DFT results

B₂AsSb (R3m)
functional: PET-OMAD-S (machine-learned potential)
formation energy: 0.23 eV atom⁻¹

HfPtCuZn (F4̄3m), on the lattice of TaPtCuZn
functional: PET-OMAD-S (machine-learned potential)
min. optical phonon freq. at Γ (imag. as negative): 113.0 cm⁻¹

Hf₂ZrGa₃Al₆ (Fmmm), +0.8% biaxial strain in the (001) plane
functional: optB88-vdW
N(E) within ~0.4 eV of E_F: 0.321 states/eV per atom

ZnTl2SnSb4 (I-42m)
functional: r2SCAN+SOC
N(E) within ~0.2 eV of E_F: 0.044 states/eV per atom